Simulation summary

At the transition-state theory on HSE06-D3(BJ)//r2SCAN+rVV10 with a CCSD(T) cluster correction level, the etch step (*O)3SiF + HF(g) + H2O(g) → (*O)2SiF2 + *OH + H2O(g) (HF breaking the Si-O back bond, with H2O as the proton's relay) on α-cristobalite SiO2(101) with 4.9 F per nm² (1.63 nm² cell) (remark: r2SCAN+rVV10 missed its lab check on barriers; a lower path may exist) shows a log10 k (k in s⁻¹, reaction from the adsorbed state, 25 °C) of -7.1, a log10 k (k in s⁻¹, reaction from the adsorbed state, 250 °C) of 0.6 and a log10 k (k in s⁻¹, reaction from the adsorbed state, 600 °C) of 4.6.

At the transition-state theory on RPBE//r2SCAN+rVV10 level, the etch step (*Si)SiBr3 → *SiBr + SiBr2(g) (SiBr2 leaving) on Si(111), with one H on each top Si atom (1.15 nm² cell) (remark: r2SCAN+rVV10 missed its lab check on barriers) shows a log10 of the rate constant of the barrier-crossing step at 25 °C, with k in s⁻¹ of -11.9, a log10 of the rate constant of the barrier-crossing step at 250 °C, with k in s⁻¹ of -1.2 and a log10 of the rate constant of the barrier-crossing step at 600 °C, with k in s⁻¹ of 4.5.

According to transition-state theory on HSE06-D3(BJ)//r2SCAN+rVV10 with a ωB97M-V cluster correction, the reaction F* + H* → HF(g) (recombinative desorption) at two bonded surface atoms (Ge-F and Ge-H) on otherwise H-saturated Si(110) (1.25 nm² surface cell) (remark: r2SCAN+rVV10 missed its lab check on barriers) has a log10 of k in 1/s for the activated step at a temperature of 400 °C of -3.6, a log10 of k in 1/s for the activated step at a temperature of 600 °C of 0.3, a log10 of k in 1/s for the activated step at a temperature of 800 °C of 2.7 and a log10 of k in 1/s for the activated step at a temperature of 1000 °C of 4.4.